crystal & case & theory & remark & result \\
\hline
bare TiN(100) & reaction Ru(tmm)(CO)3 → Ru(tmm)(CO)2* + CO* (Ru(tmm)(CO)3 = tricarbonyl(trimethylenemethane)ruthenium) at a full inhibitor layer of acetone (bound by acetone → C3H5O* + ½ H2; 3.4 per nm²), 1.78 nm² cell, gas at 10 Pa & transition-state theory on r²SCAN+rVV10 & not checked against measurements; from a constrained structure, not a true saddle; its electronic state is in doubt; other bonds change too; with estimated vibrations & lg(k$_{rev}$/s⁻¹), T = 250 °C 7.2 \\
F/NH-terminated amorphous Si$_{3}$N$_{4}$ (4.3 F nm⁻², 4.3 NH nm⁻²) & reaction N-H* + Ru(EtCp)2 → N-Ru(EtCp)* + EtCpH (Ru(EtCp)2 = bis(ethylcyclopentadienyl)ruthenium), 1.16 nm² cell, gas at 10 Pa & transition-state theory on ωB97M-V//r²SCAN+rVV10 & r2SCAN+rVV10 missed its lab check on sticking probabilities; its edge-sharing tetrahedra may be unusually reactive; one patch of a glass that a learned potential made; the slab has a lower form & lg(k$_{rev}$/s⁻¹), T = 250 °C 4.1 \\
bare Ru(0001) & reaction Al(iBu)3 → Al(iBu)2* + iBu* (Al(iBu)3 = triisobutylaluminium) at a full inhibitor layer of (dimethylamino)trimethylsilane (bound by SiMe3(NMe2) → SiC5H14N* + ½ H2; 1.9 per nm²), less one molecule per cell,, 1.57 nm² cell, gas at 10 Pa & transition-state theory on rev-vdW-DF2//r²SCAN+rVV10 & not checked against measurements; from a constrained structure, not a true saddle; with estimated vibrations & lg(k$_{rev}$/s⁻¹), T = 250 °C 8.7; log10 of the probability of reaction per gas-surface collision at 250 °C 0.0 \\
pristine Cu(111) & reaction C8H18O3P* + H2O → OctPO3H2 + OH* at a full inhibitor layer of octylphosphonic acid (bound by OctPO3H2 → PC8H18O3* + ½ H2; 5.4 per nm²), 1.48 nm² cell, gas at 10 Pa & transition-state theory on rev-vdW-DF2//r²SCAN+rVV10 & r2SCAN+rVV10 missed its lab check on layers' densities and losses; a higher saddle may lie on the way; an unconfirmed saddle; other bonds change too; with estimated vibrations & lg(k$_{rev}$/s⁻¹), T = 250 °C 13.0; log10 of the probability of reaction per gas-surface collision at 250 °C -9.7 \\
amorphous HfO2 with 6.7 OH per nm² & reaction O-H* + Hf(OtBu)4 → O-Hf(OtBu)3* + tBuOH (Hf(OtBu)4 = tetrakis(tert-butoxo)hafnium) at a full inhibitor layer of (dimethylamino)trimethylsilane (bound by SiMe3(NMe2) + H* → SiC3H9* + C2H7N; 2.5 per nm²), 1.19 nm² cell, gas at 10 Pa & transition-state theory on HSE06-D3(BJ)//r²SCAN+rVV10 & not checked against measurements; a surface atom is drawn up, over an unknown barrier; an unconfirmed saddle; one patch of a glass that a learned potential made; the top may be a constrained point on the way into the layer; with estimated vibrations & lg(k$_{rev}$/s⁻¹), T = 250 °C 11.0; log10 of the probability of reaction per gas-surface collision at 250 °C -15.7 \\
pristine Mo(110) & reaction CoCp(CO)2 → C7H4CoO2* + H* (by C-H scission; CoCp(CO)2 = dicarbonyl(cyclopentadienyl)cobalt), 1.12 nm² cell, gas at 10 Pa & transition-state theory on r²SCAN+rVV10 & this method missed its lab check on sticking probabilities; with estimated vibrations & lg(k$_{rev}$/s⁻¹), T = 250 °C 5.5; log10 of the probability of reaction per gas-surface collision at 250 °C 0.0 \\
non-crystalline RuO$_{2}$ skin on Ru(0001) carrying 3.8 OH groups per nm² (native oxide of ruthenium, modelled) & reaction C3H9OSi* + H2 → C3H10OSi + H* at a full inhibitor layer of (dimethylamino)trimethylsilane (bound by SiMe3(NMe2) + H* → SiC3H9* + C2H7N; 2.5 per nm²), 1.57 nm² cell, gas at 10 Pa & transition-state theory on r²SCAN+rVV10 & this method missed its lab check on layers' densities and losses; an unconfirmed saddle; one patch of a glass that a learned potential made; the saddle covers only part of the step; the top comes before the co-reactant splits; with estimated vibrations & lg(k$_{rev}$/s⁻¹), T = 250 °C 5.3; log10 of the probability of reaction per gas-surface collision at 250 °C -5.5 \\
bare W(110) & reaction ZrCp(NMe2)3 → C11H22N3Zr* + H* (by C-H scission; ZrCp(NMe2)3 = (cyclopentadienyl)tris(dimethylamido)zirconium) at a full inhibitor layer of (dimethylamino)trimethylsilane (bound by SiMe3(NMe2) → SiC5H14N* + ½ H2; 2.0 per nm²), 1.48 nm² cell, gas at 10 Pa & transition-state theory on rev-vdW-DF2//r²SCAN+rVV10 & not checked against measurements; a product has no bond to the surface, and might desorb; with estimated vibrations & lg(k$_{rev}$/s⁻¹), T = 250 °C 6.6 \\
amorphous MoO3 with 4.1 OH per nm² (a model of molybdenum's native oxide) & reaction Ru(tmm)(CO)3 → Ru(tmm)(CO)2* + CO (Ru(tmm)(CO)3 = tricarbonyl(trimethylenemethane)ruthenium) at a full inhibitor layer of aniline (bound by aniline + OH* → C6H6N* + H2O; 2.7 per nm²), less one molecule per cell,, 1.46 nm² cell, gas at 10 Pa & transition-state theory on HSE06-D3(BJ)//r²SCAN+rVV10 & not checked against measurements; a structure isn't fully relaxed; from a constrained structure, not a true saddle; one patch of a glass that a learned potential made; with estimated vibrations & lg(k$_{rev}$/s⁻¹), T = 250 °C 4.0 \\
bare C54 TiSi$_{2}$(001) surface & reaction Hf(NMe2)4 → C8H23HfN4* + H* (by C-H scission; Hf(NMe2)4 = tetrakis(dimethylamido)hafnium) at a full inhibitor layer of butanal (bound by butanal → C4H7O* + H*; 3.8 per nm²), less one molecule per cell,, 1.57 nm² cell, gas at 10 Pa & transition-state theory on r²SCAN+rVV10 & not checked against measurements; a product has no bond to the surface, and might desorb; the inhibitors move aside, over an unknown barrier; the slab has a lower form; with estimated vibrations & lg(k$_{rev}$/s⁻¹), T = 250 °C 12.6 \\
low-cristobalite SiO$_{2}$(101) carrying 4.9 single (non-geminal) silanols per nm² & reaction O-H* + HfCl4 → O-HfCl3* + HCl at a full inhibitor layer of (dimethylamino)trimethylsilane (bound by SiMe3(NMe2) + H* → SiC3H9* + C2H7N; 2.5 per nm²), 1.63 nm² cell, gas at 10 Pa & transition-state theory on rev-vdW-DF2//r²SCAN+rVV10 & not checked against measurements; from a constrained structure, not a true saddle; the true top may be higher; with estimated vibrations & lg(k$_{rev}$/s⁻¹), T = 250 °C 12.2 \\
wz-CoO(0001) with 5.7 bridging OH nm⁻², as a model of the native oxide on cobalt & reaction C2H5O* + H2 → EtOH + H* at a full inhibitor layer of ethanol (bound by EtOH + OH* → C2H5O* + H2O; 5.7 per nm²), 1.40 nm² cell, gas at 10 Pa & transition-state theory on r²SCAN+rVV10 & this method missed its lab check on layers' densities and losses; the reference surface relaxed to a lower form & lg(k$_{rev}$/s⁻¹), T = 250 °C 10.8; E$_{A}$ (Arrhenius) for volatile product desorption at 250 °C 0.89 eV; log10(A$_{des}$ / s⁻¹) for the gaseous product at 250 °C 17.7; log10 of the first-order rate constant for desorption of the gaseous product in s⁻¹ at 250 °C 9.2; log10 of the probability of reaction per gas-surface collision at 250 °C -9.6 \\
Si$_{0.5}$Ge$_{0.5}$(100) with OH on each dimer's Si and H on its Ge, on alternate sides of the row & reaction O-H* + MoOCl4 → O-MoOCl3* + HCl, 1.22 nm² cell, gas at 10 Pa & transition-state theory on optB88-vdW//r²SCAN+rVV10 & r2SCAN+rVV10 missed its lab check on sticking probabilities; one random arrangement of the alloy & lg(k$_{rev}$/s⁻¹), T = 250 °C 10.7; log10 of the probability of reaction per gas-surface collision at 250 °C 0.0 \\
hydroxylated m-ZrO$_{2}$($\bar{1}$11) with 4.5 bridging OH/nm² & reaction Ru(acac)2(CO)2 → Ru(acac)(CO)2* + acac* (Ru(acac)2(CO)2 = bis(acetylacetonato)dicarbonylruthenium), 1.33 nm² cell, gas at 10 Pa & transition-state theory on rev-vdW-DF2//r²SCAN+rVV10 & this method missed its lab check on sticking probabilities; a higher saddle may lie on the way & lg(k$_{rev}$/s⁻¹), T = 250 °C 0.8 \\
pristine Co(0001) & reaction [C4H9O3P]H* + MoCl5 → [C4H9O3P]MoCl4* + HCl at a full inhibitor layer of butylphosphonic acid (bound by BuPO3H2 → PC4H10O3* + ½ H2; 5.4 per nm²), less one molecule per cell,, 1.47 nm² cell, gas at 10 Pa & transition-state theory on r²SCAN+rVV10 & not checked against measurements; an upper limit; each molecule is taken to wait as the bound ion; from a constrained structure, not a true saddle; its electronic state is in doubt; the top may be a constrained point on the way into the layer; with estimated vibrations & lg(k$_{rev}$/s⁻¹), T = 400 °C 7.0 \\
Si(100)-(2×1), with one H on each dimer atom, carrying the product of Si-H* + Ru(EtCp)(dmpd) → Si-Ru(EtCp)* + Hdmpd & reaction Ru(EtCp)* + H2 → RuH* + EtCpH, 1.18 nm² cell, gas at 10 Pa & transition-state theory on optB88-vdW//r²SCAN+rVV10 & not checked against measurements; other bonds change too; the reference surface relaxed to a lower form; the saddle may be that of another motion & lg(k$_{rev}$/s⁻¹), T = 250 °C 4.6 \\